First-principles data

compound & symmetry & system & functional & avg. NN distance rNN [Å] & extent of the slab's atomic coordinates along the surface normal [Å] & shortest interatomic distance d_min [Å] \\
\hline
AgAuTe (silver gold telluride) & C2/m, no. 12 & (001) surface plane, 22.2 Å slab & DFT-PBEsol & 2.676 & 20.65 & 2.632 \\
intermetallic Ti₄RuPd & P4/mmm, no. 123 & (110) surface plane, 6.5 Å slab & DFT-r2SCAN & 2.612 & 4.261 & 2.561 \\
intermetallic Mg₃RhPt₂ & P3̄m1, no. 164 & (101̄0) surface plane, 3.8 Å slab & DFT-r2SCAN & 2.531 & 3.660 & 2.461 \\
intermetallic CoCu₂Al₃ & P3m1, no. 156 & (112̄0) surface plane, 5.4 Å slab & DFT-r2SCAN & 2.420 & 4.290 & 2.379 \\